| Compound | Space group | Case | Functional | Result |
|---|---|---|---|---|
| Be4CsP3 | P4/mmm | - | DFT-LDA | reciprocal of the direction-averaged inverse hole effective mass 0.277 mₑ |
| CuAgGeS2Te | Cm | +3% biaxial strain in the (010) plane | hybrid DFT (HSE06) | calculated lowest direct bandgap 1.101 eV |